Calculated properties

* low-density amorphous InGaZnO$_{4}$ (5.24 g/cm³), In atom (bonded to 5 O; to 6 O without the defect; 2.49 Å from the defect) at an O vacancy holding one H (charge +1; as H on metal; the missing O was bonded to 2 In, 1 Ga and 1 Zn; nearest metals Ga at 1.8 Å, Zn at 2.0 Å, In at 2.5 Å, In at 3.1 Å and In at 3.7 Å): HSE06 on r²SCAN geometries (remark: such values missed their lab check, which had only other elements; a learned potential made the glass) ¹¹⁵In quadrupolar coupling constant C_Q -294 MHz